Simulation summary

Formula & System & Theory & Remark & s-projected atomic spin population (PAW sphere) [electrons] \\
\hline
amorphous form of InGaZnO$_4$ & H atom (neighbours Zn at 1.63 Å (which has 3 O), Zn at 1.74 Å (3 O); nearest O at 2.91 and 2.92 Å; H at 2.21 Å) at an O vacancy holding two H (charge +1; as two H on metals; the missing O was bonded to 1 Ga and 3 Zn; nearest metals Zn at 1.8 Å, Zn at 1.9 Å, Zn at 2.6 Å, Ga at 3.1 Å and In at 3.4 Å) & LAK on r2SCAN geometries & a learned potential made the glass; the structure isn't a minimum in HSE06; this form is never the stable one in HSE06 & 0.027 \\